DFT results

(001)-oriented MgAl(HPO4)(PO4)·2H2O surface in P2_1; r²SCAN; specific surface energy 0.47 J m⁻²
(21-31)-oriented Zn5Eu surface in P6/mmm; r2SCAN+rVV10; specific surface energy 1.32 J m⁻²
(311)-oriented thiospinel Rh2CuS4 surface; r²SCAN; specific surface energy 0.93 J m⁻²
(111)-oriented CuBa2F6 surface in Cmce; r2SCAN+U+rVV10; specific surface energy 0.73 J m⁻²
(110)-oriented Al15Ag16SbSe8S24 surface in P1; r²SCAN; specific surface energy 0.49 J m⁻²
(103)-oriented Fe4MnSiB2 surface in I4/mcm; r²SCAN; specific surface energy 2.53 J m⁻²
(116)-oriented In2LiPSe2 surface in I-4m2; r2SCAN+rVV10; specific surface energy 0.66 J m⁻²
(11-21)-oriented hexagonal Pd2Si surface; PBEsol; specific surface energy 1.61 J m⁻²
(401)-oriented Ni3ZrSi2 surface in C2/m, spin polarisation off; r²SCAN; specific surface energy 2.17 J m⁻²
(111)-oriented SnGe7 surface in P-43m; r2SCAN+rVV10; specific surface energy 1.26 J m⁻²
(103)-oriented In3CuMg4 surface in P4/mmm; r²SCAN; specific surface energy 0.64 J m⁻²
(011)-oriented Nb13Ta3 surface in Amm2; r²SCAN; specific surface energy 2.41 J m⁻²
(112)-oriented GaCu2Te3 surface in Imm2; r2SCAN+rVV10; specific surface energy 0.55 J m⁻²
(10-11)-oriented Pd6YSi4 surface in P-6m2; r²SCAN; specific surface energy 1.40 J m⁻²
TiV2O6 in Cm, (201) surface; r2SCAN+U (remark: may be polar); specific surface energy 0.66 J m⁻²
(321)-oriented CuMg3Sc4 surface in Im-3m; r²SCAN; specific surface energy 1.18 J m⁻²